Calculated properties

At the DFT (r2SCAN) level, melt-quenched amorphous Al0.66Si0.34OxNy (N/(N+O) = 0.42) (remark: a learned potential made the glass) shows a static relative permittivity of 8.685.
According to DFT (r2SCAN), melt-quenched amorphous La0.54Hf0.46O1.73 (remark: a learned potential made the glass) has a static relative permittivity of 21.476.
According to r2SCAN+rVV10, melt-quenched amorphous Si0.53Al0.47OxNy (N/(N+O) = 0.25) (remark: a learned potential made the glass; this method failed its lab check; its conductivities tend to be low) has an AF thermal conductivity at 100 K of 0.483 W/(m K), an AF thermal conductivity at 150 K of 0.739 W/(m K), an AF thermal conductivity at 200 K of 0.930 W/(m K), an AF thermal conductivity at 250 K of 1.07 W/(m K), an AF thermal conductivity at 400 K of 1.31 W/(m K) and an AF thermal conductivity at 500 K of 1.40 W/(m K).
At the r2SCAN+rVV10 level, amorphous Hf77Nb23 oxide (remark: a learned potential made the glass; this method failed its lab check; its conductivities tend to be low) shows an AF thermal conductivity at room temperature of 0.816 W/(m K) and a Dth at room temperature of 0.328 mm²/s.